{"formula": "PuB2C", "sg": "R-3m", "xc": "DFT (r2SCAN)", "absorption cross section per unit volume of a small sphere in water from 400 to 700 nm [μm²/μm³]": 16, "absorption cross section per unit volume of a small sphere in water from 700 to 1350 nm [μm²/μm³]": 5.7}
{"formula": "Mg4IrAg", "sg": "C2/m", "xc": "DFT (r2SCAN)", "absorption cross section per unit volume of a small sphere in water from 400 to 700 nm [μm²/μm³]": 17, "absorption cross section per unit volume of a small sphere in water from 700 to 1350 nm [μm²/μm³]": 5.6}
{"formula": "MoPd6Cu intermetallic", "sg": "P4/mmm", "xc": "DFT (r2SCAN)", "absorption cross section per unit volume of a small sphere in water from 400 to 700 nm [μm²/μm³]": 9.4, "absorption cross section per unit volume of a small sphere in water from 700 to 1350 nm [μm²/μm³]": 2.2}
{"formula": "Y4Mg3Co intermetallic", "sg": "P4/mmm", "xc": "DFT (r2SCAN)", "absorption cross section per unit volume of a small sphere in water from 400 to 700 nm [μm²/μm³]": 21, "absorption cross section per unit volume of a small sphere in water from 700 to 1350 nm [μm²/μm³]": 7.1}